Computed values

Within r2SCAN+rVV10, K3ZnBr5 in No. 140 is found to have a mean atomic volume of 31.0 Å³ per atom.
Within DFT (r2SCAN), Ba3PtGe3 in No. 12 is found to have a plasma frequency of 2.22 eV, a root mean square (RMS) electron velocity on the Fermi surface of 3.90 ×10⁵ m/s, an electrical resistivity times electron MFP of 41.7 ×10⁻¹⁶ Ω m², a lowest free-carrier plasma energy of 1.15 eV, a highest plasma frequency ωp in any direction of 2.79 eV and a ρλ along the most favorable axis of 25.8 ×10⁻¹⁶ Ω m².
Within DFT (r2SCAN), W3MoCr4 in P4/mmm is found to have a 450 nm reflectance of 60 %, a 550 nm reflectance of 59 %, a 633 nm reflectance of 57 % and a 650 nm reflectance of 57 %.
Nb5ZnSn3 in No. 193 was studied in DFT (r2SCAN), where its N_4d(EF) of Nb in states/(eV·Nb atom) equals 1.00, its N_3d(EF) of Zn in states/(eV·Zn atom) equals 0.041, its N_5s(EF) of Sn in states/(eV·Sn atom) equals 0.008 and its N_5p(EF) of Sn in states/(eV·Sn atom) equals 0.099.
Within r2SCAN+rVV10, MgCl2·10H2O in No. 12 is found to have an E_f of -1.20 eV per atom.
CaLaAl3O7 in No. 35 was studied in r2SCAN + SOC, where its valence-band spin splitting Δv equals 0.00 meV and its conduction-band spin splitting Δc equals 0.00 meV.
Within DFT (r2SCAN), Na3Mn3VSe8 in No. 166 is found to have an E_f of -0.97 eV per atom.
Within r2SCAN+U, RbPbNpCl6 in No. 163 is found to have a total magnetic moment per atom of 0.44 μ_B/atom.